Computed values

Compound  System  Method  Remark  Result
amorphous Ga2O3  O atom (of a hydroxyl; neighbours Ga at 1.88 Å (which has 4 O), Ga at 1.94 Å (5 O); H at 0.976 Å; 0.98 Å from the defect) at interstitial H (charge +1; as a hydroxyl; nearest metals Ga at 2.5 Å, Ga at 2.5 Å, Ga at 2.8 Å, Ga at 2.9 Å and Ga at 3.2 Å)  HSE06 on r2SCAN geometries  such values missed their lab check; a learned potential made the glass; includes a lasting rearrangement of the glass; the sign means little, as η is near 1  quadrupole coupling C_Q of ¹⁷O -6.41 MHz; field-gradient asymmetry η 0.91
gallium zinc oxide (amorphous, 1 Ga per 5 Zn)  O atom (bonded to 1 Ga and 2 Zn; 3.02 Å from the defect) at an O vacancy holding two H (charge +2; as one H on metal and a hydroxyl; the missing O was bonded to 1 Ga and 3 Zn; nearest metals Ga at 1.8 Å, Zn at 1.9 Å, Zn at 2.5 Å, Ga at 3.2 Å and Zn at 3.2 Å)  DFT (r2SCAN)  such values missed their lab check; a learned potential made the glass  quadrupole coupling C_Q of ¹⁷O 5.50 MHz; field-gradient asymmetry η 0.20
InGaZnO₄ (amorphous, low density, 5.53 g/cm³)  O atom (bonded to 2 In and 2 Zn; 2.74 Å from the defect) at an O vacancy holding one H (charge -1; as H on metal; the missing O was bonded to 3 In and 1 Zn; nearest metals Zn at 2.1 Å, In at 2.3 Å, In at 2.5 Å, In at 2.5 Å and In at 2.8 Å)  LAK on r2SCAN geometries  such values missed their lab check; a learned potential made the glass; it may ionize in a larger cell; metals trap two of the electrons, and in HSE06 such forms are almost never as stable as charge +1; the sign means little, as η is near 1  quadrupole coupling C_Q of ¹⁷O 1.13 MHz
amorphous indium gallium zinc oxide with an atomic ratio of In:Ga:Zn = 1:2:1  O atom (bonded to 2 In and 2 Ga at 1.94 to 2.35 Å), undefected host, quenched structure no. 6  DFT (r2SCAN)  such values missed their lab check; a learned potential made the glass  quadrupole coupling C_Q of ¹⁷O 2.52 MHz; field-gradient asymmetry η 0.41
amorphous In-Ga-Zn oxide (In:Ga:Zn = 1:4:1)  O atom (bonded to 3 Ga; 2.75 Å from the defect) at an O vacancy holding one H (charge -1; as H on metal; the missing O was bonded to 1 In and 2 Ga; nearest metals In at 1.8 Å, Ga at 1.8 Å, Ga at 2.4 Å, Ga at 3.2 Å and Ga at 3.3 Å)  LAK on r2SCAN geometries  such values missed their lab check; a learned potential made the glass; metals trap two of the electrons, and in HSE06 such forms are almost never as stable as charge +1  quadrupole coupling C_Q of ¹⁷O 4.76 MHz
indium zinc oxide (amorphous, 5 In per 1 Zn)  O atom (bonded to 3 In and 1 Zn; 3.60 Å from the defect) at interstitial H (charge -1; as a hydroxyl; nearest metals Zn at 2.2 Å, In at 2.4 Å, In at 2.5 Å, In at 2.7 Å and In at 3.1 Å)  HSE06 on r2SCAN geometries  such values missed their lab check; a learned potential made the glass; the structure isn't a minimum in HSE06; it may ionize in a larger cell; metals trap two of the electrons, and in HSE06 such forms are almost never as stable as charge +1; includes a lasting rearrangement of the glass  quadrupole coupling C_Q of ¹⁷O 2.86 MHz
amorphous indium gallium zinc oxide with an atomic ratio of In:Ga:Zn = 10:1:1  O atom (bonded to 4 In at 2.11 to 2.18 Å), undefected host, quenched structure no. 6  DFT (r2SCAN)  such values missed their lab check; a learned potential made the glass  quadrupole coupling C_Q of ¹⁷O 2.03 MHz; field-gradient asymmetry η 0.83
gallium zinc oxide (amorphous, 1 Ga per 1 Zn)  O atom (bonded to 3 Ga; 3.88 Å from the defect) at an O vacancy holding one H (charge +1; as H on metal; the missing O was bonded to 1 Ga and 2 Zn; nearest metals Zn at 2.0 Å, Ga at 2.1 Å, Zn at 2.3 Å, Ga at 2.9 Å and Ga at 3.2 Å)  DFT (r2SCAN)  such values missed their lab check; a learned potential made the glass  quadrupole coupling C_Q of ¹⁷O 5.36 MHz; field-gradient asymmetry η 0.45